Simulation summary

Compound & Space group & Case & Functional & Remark & Interaction energy of the pair (negative for attraction) [eV] \\
\hline
Sc7TaPt2Pd4Zn2 & No. 8 & middle dopant pair & r²SCAN+D3(BJ) & doubtful: the cells may differ in a second way, such as a distortion that only some of them made, so their differences needn't come from the stated change & -0.358 \\
In6GaSnP6 & R3 & far pair & LDA & doubtful: it includes the strain energy of another functional's geometry & -0.334 \\
In2Al5GeSb6 & P1 & close pair & PET-OMat-S+D3(BJ) (machine-learned potential) & - & 0.309 \\
BaNb6ZnO9 & I212121 & far pair & HSE12s & doubtful: it includes the strain energy of another functional's geometry & 0.279 \\
Mg7BeC16 & No. 71 & large pair separation & AM05 & doubtful: it includes the strain energy of another functional's geometry & 1.437 \\
TaPd11Sn4 & No. 38 & dopants close together & PBEsol & - & -0.194 \\
In7NiSe8 & No. 8 & middle dopant pair & MACE-MPA-0 (machine-learned potential) & doubtful: it includes the strain energy of another functional's geometry & -0.496 \\
Ga6Al15Si2P19 & Cm & close pair & r²SCAN+D4 & - & -0.741 \\
Pd7SeTe8 & Cm & far pair & PBEsol & doubtful: the cell, or its vacuum, may be too small for this result & 0.119 \\
In7GaGeP7 & No. 1 & middle dopant pair & PET-OMat-S+D3(BJ) (machine-learned potential) & - & 0.164 \\
La2Nb25C27 & R-3m & far pair & PET-OMat-S (machine-learned potential) & - & -0.210 \\
MoGe5N8 & No. 6 & middle dopant pair & TPSS & doubtful: it includes the strain energy of another functional's geometry & -0.577 \\
In8P2SnAs5 & No. 3 & dopants close together & PET-OMat-S+D3(BJ) (machine-learned potential) & - & -0.376 \\
Si6Ge5S & No. 156 & large pair separation & GFN1-xTB (tight binding) & doubtful: this method may have relaxed the cell to another structure than the given one & 0.686 \\
Pd6Se7Cl & No. 11 & middle dopant pair & LDA & doubtful: it includes the strain energy of another functional's geometry & 0.103 \\
Cd6Hg2PS7 & No. 38 & dopants close together & MACE-MPA-0 (machine-learned potential) & - & 0.242 \\
ZrMo3S7Cl & No. 1 & middle dopant pair & r2SCAN & doubtful: it includes the strain energy of another functional's geometry & 0.453 \\
BaSr5TiO8 & No. 1 & dopants close together & r2SCAN & - & -0.117 \\
Hf2Zr6AsP7 & Fmm2 & close pair & MACE-MPA-0 (machine-learned potential) & - & -0.063 \\
In4Ga4Te7I & No. 1 & middle dopant pair & HSE06 & doubtful: it includes the strain energy of another functional's geometry & 0.420 \\
Ag25Ge2 & No. 71 & dopants close together & HSE06 & doubtful: it includes the strain energy of another functional's geometry & 0.080 \\
Ba2Ga4PSe7 & No. 21 & dopants close together & PBEsol & doubtful & -0.052 \\
Ti4Ag2Al9Fe & Cm & close pair & EAM (force field) & - & 0.178 \\
La3Zn8GaIn3 & No. 2 & middle dopant pair & SOGGA & doubtful: it includes the strain energy of another functional's geometry & 0.033 \\
Na2ZrGe2SO6 & No. 1 & large pair separation & r²SCAN+D3(BJ) & doubtful: the reference from which the result counts may be unsound & 0.514 \\
La3Y6In9Bi2Te16 & No. 1 & large pair separation & TM & doubtful: it includes the strain energy of another functional's geometry & 0.149 \\
Hg2B23P10As10Sb5 & No. 1 & dopants close together & r2SCAN & - & -1.928 \\
Ti7RhAl4C4 & No. 39 & large pair separation & MS-PBEl & doubtful: it includes the strain energy of another functional's geometry & 0.206 \\
In6Ga12As3Bi2Sb13 & No. 8 & dopants close together & PET-MAD-S 1.6 (machine-learned potential) & - & -0.039 \\
Rb9BaCu2Sb4 & No. 1 & large pair separation & HSE06 & doubtful: it includes the strain energy of another functional's geometry & -1.463 \\
Hf13Re2Te10 & I4 & far pair & r²SCAN+rVV10 & doubtful & 1.225 \\
TaIr8Al27 & No. 160 & large pair separation & HSEsol & doubtful: it includes the strain energy of another functional's geometry & 0.634 \\